Simulation summary

We ran v2-sregTM on FeCo3 in No. 221 (in the TiCo3 lattice) and found that its calculated bandgap energy is 0.00 eV.
We ran LC-ωPBE on AuRhSe2 in No. 194 (applied [0001]–[11-20] shear of +6.75%) and found that its calculated bandgap energy is 5.05 eV.
When Au2AlFeO4 in No. 166 is calculated with DFT-HSE06 (remark: doubtful), the calculated bandgap energy is 0.98 eV.
We ran DFT-HSE06 on Au3Cu in Imm2 and found that its calculated bandgap energy is 0.00 eV. In experiments on Au3Cu (ordered L1_2, Pm-3m), the band gap is 0 eV (metallic, no gap).
We ran MN12-SX on Cd3Be2Se4Te in No. 160 and found that its calculated bandgap energy is 0.94 eV.
When Mg2AsBiO6 in No. 146 (in the Mg2ScBiO6 lattice) is calculated with DFT-HSE06, the calculated bandgap energy is 3.75 eV.
When PtCu15 in P-6m2 is calculated with DFT-HSE06, the calculated bandgap energy is 0.00 eV.
We ran DFT-HSE06 on half-Heusler TiPtGe in F-43m (-1.2% biaxial strain in the (110) plane) and found that its calculated bandgap energy is 1.59 eV.
When Au5AgSb in No. 123 ((100)-plane biaxial strain: -4.5%) is calculated with DFT-HSE06, the calculated bandgap energy is 0.00 eV.
When V3Se4Te2 in No. 187 is calculated with HSEsol, the calculated bandgap energy is 0.00 eV.
We ran DFT-HSE06 on Ta3Co5 in No. 65 (at p = 4 GPa) and found that its calculated bandgap energy is 0.00 eV.
We ran TASK on Sr2SbI in No. 166 and found that its calculated bandgap energy is 2.36 eV.